* Ru (Fm-3m, no. 225), stretched equally in all directions within (111), thickness unconstrained: RPBE mean in-plane true stress (at 0.8% biaxial strain) 5.11 GPa, mean in-plane true stress (at 2% biaxial strain) 12.0 GPa
* 4H-SiC, defect pair of chlorine replacing carbon and a carbon-on-silicon antisite defect, 4H polytype, charge +3, on the Si site with 4 C at 1.88 to 1.89 Å and the C site with 4 Si at 1.88 to 1.90 Å, atom: Si with 3 C at 1.82 Å and 1 Cl at 2.22 Å, 2.2 Å from the defect: r2SCAN ΔSCF (remark: such values missed their lab check; the frozen core may make Si's shifts 10 to 20% too large) core-level Si 2p binding-energy shift (relative to the same site in the perfect crystal) 1.95 eV, core-level Si 2p binding-energy shift (relative to the mean over Si's sites in the perfect crystal) 1.93 eV, initial-state part of the Si 2p shift (relative to the same site in the perfect crystal) 1.93 eV, final-state (screening) part of the Si 2p shift (relative to the same site in the perfect crystal) 0.02 eV